Calculations on the nearest metal to an H on metal at an O vacancy holding one H (charge +1) in a-InGaZnO$_{4}$ cooled at a rate of 270 × 10¹² K/s with LAK on r²SCAN geometries (remark: such values missed their lab check; a learned potential made the glass; some sites include a lasting rearrangement of the glass) yield a maximum absolute ⁷¹Ga quadrupolar coupling constant C_Q among 14 sites where that atom is Ga of 29.0 MHz, a 1σ dispersion of the absolute quadrupole coupling constant C_Q of gallium-71 over 14 sites occupied by gallium of 7.6 MHz, a size of the quadrupole coupling C_Q of ⁷¹Ga (mean over the 9 sites where it's bonded to 3 O and 1 H) of 17.8 MHz and a size of the quadrupole coupling C_Q of ⁷¹Ga (mean over the 4 sites where it's bonded to 4 O and 1 H) of 13.9 MHz.

With LAK on r²SCAN geometries, we obtain for the nearest metal to an H on metal at an O vacancy holding one H (charge -1; with two electrons trapped on metals) in amorphous Ga2O3 (remark: such values missed their lab check; a learned potential made the glass; some sites include a lasting rearrangement of the glass; most sites are probably less stable than at charge +1) a mean absolute ⁷¹Ga quadrupolar coupling constant C_Q over 10 sites where that atom is Ga of 24.3 MHz, a smallest magnitude of the ⁷¹Ga quadrupole coupling constant C_Q over 10 sites where the metal is Ga of 15.1 MHz, a maximum absolute ⁷¹Ga quadrupolar coupling constant C_Q among 10 sites where that atom is Ga of 39.7 MHz, a 1σ dispersion of the absolute quadrupole coupling constant C_Q of gallium-71 over 10 sites occupied by gallium of 9.2 MHz, a size of the quadrupole coupling C_Q of ⁷¹Ga (mean over the 3 sites where it's bonded to 3 O and 1 H) of 19.8 MHz and a size of the quadrupole coupling C_Q of ⁷¹Ga (mean over the 7 sites where it's bonded to 4 O and 1 H) of 26.2 MHz.